Calculated properties

We ran r²SCAN on tetragonal RuRh5Pd2 (I4/mmm) and found that its volume is 14.0 Å³/atom.
We ran r²SCAN on triclinic BaLaCuRuO6 (P1) and found that its volume is 12.7 Å³/atom.
When TiGa2Al (I4/mmm) is calculated with r²SCAN, the volume is 15.3 Å³/atom.
We ran r²SCAN on K2HfTeO6 (Fm-3m) and found that its volume is 12.8 Å³/atom.
When monoclinic Zr2TiFe4As4 (Pm) is calculated with r²SCAN, the volume is 16.3 Å³/atom.
When K2FeCr2O8·2H2O (P-1) is calculated with r2SCAN+U, the volume is 12.3 Å³/atom.
When monoclinic C20H11NO2 (C2/c) is calculated with r2SCAN+rVV10, the volume is 9.2 Å³/atom.
We ran r2SCAN+U on tetragonal K4Ni3F10 (I4/mmm) and found that its volume is 13.8 Å³/atom.
When monoclinic KAmGeS4 (P21) is calculated with r2SCAN+rVV10, the volume is 25.5 Å³/atom.
We ran r²SCAN on orthorhombic Nb3V2B6 (Cmmm) and found that its volume is 10.0 Å³/atom.
We ran r²SCAN on Rh2In5 (C2/m) and found that its volume is 20.3 Å³/atom.
When hexagonal Ba2NiAuAs2 (P-6m2) is calculated with r2SCAN+rVV10, the volume is 25.6 Å³/atom.
We ran r²SCAN on VNi6Si (P4/mmm) and found that its volume is 10.6 Å³/atom.
We ran r²SCAN on monoclinic Fe2Pt6Au (C2/m) and found that its volume is 15.0 Å³/atom.
When Y3ZnAl (Cmcm) is calculated with r²SCAN, the volume is 25.4 Å³/atom.
When monoclinic Cs2CeTm2S6 (C2/m) is calculated with r2SCAN+rVV10, the volume is 30.5 Å³/atom.
We ran r2SCAN+U on monoclinic Ca2NpMoO6 (P21/c) and found that its volume is 13.2 Å³/atom.
We ran r²SCAN on rhombohedral Sc4MgCu2Ag (R-3m) and found that its volume is 19.1 Å³/atom.
We ran r²SCAN on orthorhombic La6Pd2Al (Immm) and found that its volume is 30.7 Å³/atom.
When trigonal Tl3DyAs2O6 (P-3m1) is calculated with r²SCAN, the volume is 18.4 Å³/atom.
When tetragonal SrIn2Sn2 (I4/mmm) is calculated with r²SCAN, the volume is 30.8 Å³/atom.
We ran r²SCAN on tetragonal CaPd2Ge2 (I4/mmm) and found that its volume is 18.8 Å³/atom.
We ran r²SCAN on orthorhombic Y6NiRh (Pmc21) and found that its volume is 27.0 Å³/atom.
We ran r²SCAN on rhombohedral Y2FeIr3 (R-3m) and found that its volume is 17.5 Å³/atom.